First-principles data

Q: What does r2SCAN+U give for KTlTi2V2O10 (space group Pna21)?
A: The shear modulus is 34 GPa and the Young's modulus is 84 GPa.

Q: What does DFT-r2SCAN give for TiSnF6 (space group P1, triclinic)?
A: The shear modulus is 12 GPa and the Young's modulus is 30 GPa.

Task: estimate the r2SCAN+D4 result for AuSbSe (space group Pca21, orthorhombic).
Answer: shear modulus 15 GPa and Young's modulus 40 GPa

Task: estimate the r2SCAN+rVV10 result for CdZnSn2Sb4 (space group I-4).
Answer: shear modulus 23 GPa and Young's modulus 60 GPa

Task: estimate the DFT-r2SCAN result for 2H-LiNbSe2 (space group P63/mmc).
Answer: shear modulus 50 GPa and Young's modulus 122 GPa

Task: estimate the DFT-PBEsol result for HfTaSi2AsSe (space group P4mm, tetragonal).
Answer: shear modulus 98 GPa and Young's modulus 240 GPa

Task: estimate the DFT-r2SCAN result for YbFe3NiSb12 (space group R-3, rhombohedral).
Answer: shear modulus 62 GPa and Young's modulus 152 GPa

Q: What does DFT-PBEsol give for TaAlSi (space group Cmcm)?
A: The shear modulus is 106 GPa and the Young's modulus is 262 GPa.

Task: estimate the DFT-r2SCAN result for Cu2IrO5 (space group C2/c, monoclinic).
Answer: shear modulus 59 GPa and Young's modulus 157 GPa

Q: What does DFT-r2SCAN give for Ba4MgGe2N6 (space group Fddd, orthorhombic)?
A: The shear modulus is 28 GPa and the Young's modulus is 74 GPa.

Task: estimate the DFT-r2SCAN result for Ba2Mn3GaGeAs3 (space group P1, triclinic).
Answer: shear modulus 27 GPa and Young's modulus 69 GPa

Q: What does DFT-r2SCAN give for Cs3TlSb2 (space group C2/m)?
A: The shear modulus is 4 GPa and the Young's modulus is 10 GPa.

Q: What does DFT-r2SCAN give for tetragonal tungsten silicide (space group I4/mmm, tetragonal)?
A: The shear modulus is 208 GPa and the Young's modulus is 482 GPa.
In experiments on WSi2 (I4/mmm), the shear modulus is 204 GPa and the Young's modulus is 468 GPa.

Q: What does DFT-r2SCAN give for K2Na5F (space group P-3m1)?
A: The shear modulus is 3 GPa and the Young's modulus is 8 GPa.

Task: estimate the DFT-r2SCAN result for CoNi5Si2 (space group P4/mmm, tetragonal).
Answer: shear modulus 129 GPa and Young's modulus 327 GPa

Task: estimate the DFT-r2SCAN result for Sc3HfN4 (space group C2/m, monoclinic).
Answer: shear modulus 180 GPa and Young's modulus 428 GPa

Task: estimate the r2SCAN+U+rVV10 result for Hg2Ni3O8 (space group C2/m).
Answer: shear modulus 48 GPa and Young's modulus 131 GPa

Q: What does DFT-r2SCAN give for Sc2Mo7Ni (space group P4/mmm)?
A: The shear modulus is 93.8 GPa and the Young's modulus is 242 GPa.

Q: What does DFT-r2SCAN give for CsLiS (space group P4/nmm, tetragonal)?
A: The shear modulus is 15 GPa and the Young's modulus is 37 GPa.

Q: What does DFT-r2SCAN give for LuHf3Be4Ge4 (space group Fmm2, orthorhombic)?
A: The shear modulus is 109 GPa and the Young's modulus is 257 GPa.

Task: estimate the DFT-r2SCAN result for ThNiPb (space group F-43m, cubic).
Answer: shear modulus 51 GPa and Young's modulus 131 GPa

Q: What does DFT-r2SCAN give for Sc5Ge3 (space group P63/mcm, hexagonal)?
A: The shear modulus is 73 GPa and the Young's modulus is 172 GPa.

Q: What does DFT-r2SCAN give for Co11Si28 (space group R-3m, rhombohedral)?
A: The shear modulus is 70 GPa and the Young's modulus is 184 GPa.

Task: estimate the DFT-r2SCAN result for Tb2Ni6Al9Sn (space group P6/mmm, hexagonal).
Answer: shear modulus 81 GPa and Young's modulus 201 GPa

Q: What does DFT-r2SCAN give for Sc2S3 (discandium trisulfide) (space group C2/m, monoclinic)?
A: The shear modulus is 31 GPa and the Young's modulus is 77 GPa.

Q: What does r2SCAN+rVV10 give for In5As3P2 (space group Imm2)?
A: The shear modulus is 31 GPa and the Young's modulus is 79 GPa.

Q: What does r2SCAN+rVV10 give for MgCdZnAs2 (space group I41/acd, tetragonal)?
A: The shear modulus is 25 GPa and the Young's modulus is 67 GPa.

Task: estimate the DFT-r2SCAN result for Cu4Mg2HfTiO8 (space group C2).
Answer: shear modulus 52 GPa and Young's modulus 138 GPa

Task: estimate the DFT-r2SCAN result for Ba4IrO6 (space group R-3c, rhombohedral).
Answer: shear modulus 38 GPa and Young's modulus 99 GPa

Q: What does r2SCAN+U give for CrB4O6N (space group P63mc, hexagonal)?
A: The shear modulus is 182 GPa and the Young's modulus is 447 GPa.

Task: estimate the DFT-PBEsol result for TaW2B (space group Cmcm, orthorhombic).
Answer: shear modulus 183 GPa and Young's modulus 459 GPa

Q: What does r2SCAN+U give for MgFeV4O12 (space group C2/c, monoclinic)?
A: The shear modulus is 27 GPa and the Young's modulus is 68 GPa.